First-principles data

compound, symmetry, case, functional, remark, result
Mg5Zr2Ta2, #71, -, SG4, -, atomic volume 21.0 Å^3/atom
ordered Ge0.625Si0.375, #38, "Ga_Ge (site 3 of 4), substituted fraction x = 1/20", r²SCAN, -, calculated largest spacing between adjacent energy levels near the Fermi level 0.276 eV; calculated gap between the highest occupied and lowest unoccupied levels 0.000 eV
Nb6NiCu, I4/mmm, "(100) surface, 11.6 Å film", N12, doubtful: it includes the strain energy of another functional's geometry, surface energy γ 2.33 J m-2
Na4H4Cl5F3, #8, -, LDA, doubtful, directional harmonic mean hole mass ⟨1/mh*⟩⁻¹ 2.157 m₀